Simulation summary

CsDyMo2O8 (space group P2/c), at 600 K; r2SCAN; v_median of heat carriers along the axis of largest κ: 1.4 km s⁻¹; median lifetime of phonons carrying heat along the best-conducting direction: 0.45 ps
ordered ZnSn0.5Ge0.5As2 (space group I-4); HSE06 with spin–orbit coupling; a-axis Seebeck coefficient α_a (undoped, T = 600 K): -498 uV/K; a-axis Seebeck coefficient α_a (undoped, T = 900 K): -322 uV/K; undoped c-axis Seebeck coefficient at 600 K: -480 uV/K; undoped c-axis Seebeck coefficient at 900 K: -299 uV/K
Sn2SiF8 (space group C2/m), electrons; HSE06 with spin–orbit coupling; Seebeck coefficient at 900 K and a carrier concentration of 1e+18 cm⁻³: -759 uV/K; Seebeck coefficient at 900 K and a carrier concentration of 1e+19 cm⁻³: -560 uV/K; Seebeck coefficient at 900 K and a carrier concentration of 1e+20 cm⁻³: -362 uV/K; Seebeck coefficient at 900 K and a carrier concentration of 1e+21 cm⁻³: -160 uV/K
Sr2GeSe4 (space group P21); r2SCAN+rVV10 and r2SCAN (remark: signs depend on the cell's orientation); piezoelectric matrix element e34 (stress-charge form): 0.05 C/m²; piezoelectric matrix element e36 (stress-charge form): 0.02 C/m²
MgCoP4O12 (space group C2/c); r2SCAN+U and HSE06; electronic contribution to the dielectric constant: 2.55; ionic contribution to the dielectric constant: 2.95; refr. index: 1.60; birefringence magnitude: 0.018; reflectance in the transparent region below the gap: 0.053; clamped-ion polarisability: 17.3 Å³ per formula unit
Nb7Ru6B8 (space group P6/m); r2SCAN; maximum phonon energy: 85 meV
perovskite LaRhO3; r2SCAN; frequency of the most intense Raman mode: 373 1/cm; percent of the area under the Raman spectrum due to the strongest band: 20; Raman scattering efficiency S of the strongest mode: 1800 ×10⁻⁹ per cm per sr; sum of the scattering efficiencies of all Raman lines: 9000 ×10⁻⁹ per cm per sr; average electronic dielectric constant: 9.74
Cu2InGaSe4 (space group I-42m), electrons; HSE06 with spin–orbit coupling; Seebeck coefficient at 900 K and a carrier concentration of 1e+18 cm⁻³: -349 uV/K; Seebeck coefficient at 900 K and a carrier concentration of 1e+19 cm⁻³: -181 uV/K; Seebeck coefficient at 900 K and a carrier concentration of 1e+20 cm⁻³: -97 uV/K
Li8PtO6 (space group R-3); r2SCAN; energy above the convex hull: 0.0 meV/atom; crystal binding energy relative to isolated atoms: 4.15 eV/atom; D_calc: 4.59 g/cc; formation energy E_f calculated with spin–orbit coupling (SOC): -1.802 eV/atom
AgZnF4 (space group P21/c); r2SCAN; pressure coefficient of the highest-frequency mode: 6.2 cm-1/GPa; Grueneisen coefficient of the highest-lying vibrational mode: 1.01; bulk modulus: 82 GPa
RbAsO2 (space group Pbcm), holes; HSE06 with spin–orbit coupling; Seebeck coefficient at 600 K and a carrier concentration of 1e+18 cm⁻³: 808 uV/K; Seebeck coefficient at 600 K and a carrier concentration of 1e+19 cm⁻³: 609 uV/K; Seebeck coefficient at 600 K and a carrier concentration of 1e+20 cm⁻³: 411 uV/K; Seebeck coefficient at 600 K and a carrier concentration of 1e+21 cm⁻³: 215 uV/K
LaScS3 (space group Pnma); r2SCAN; root-mean-square displacement of sulfur atoms along a at 298 K: 0.092 Å; √⟨u_b²⟩ of S at 298 K: 0.096 Å; u_rms of S along c at 298 K: 0.100 Å
FePO4-II, at 300 K; r2SCAN+U; Λ_median of heat-carrying phonons: 32 nm; median group velocity of heat-carrying phonons: 4.0 km s⁻¹; median lifetime of heat-carrying phonons: 7.2 ps
RhSbS4 (space group C2/m), at 300 K; r2SCAN+rVV10; phononic part of the thermal conductivity: 27 W m-1 K-1; isotopically pure κ_ph: 27 W m-1 K-1; lattice thermal conductivity at a grain size of 100 nm: 12 W m-1 K-1; lattice thermal diffusivity: 15 mm²/s; ρc_v: 1.77 MJ/(m³ K); heat-capacity-weighted anharmonic phonon linewidth as a percentage of frequency: 0.60
TlDyS2 (space group R-3m); r2SCAN with spin–orbit coupling; undoped electrical conductivity over relaxation time at 900 K: 0.00031 ×10¹⁸ per Ω m s
SrIn2O4 (space group Pnma), O 1s core level; HSE06; VBM-referenced binding energy (BE): 526.26 eV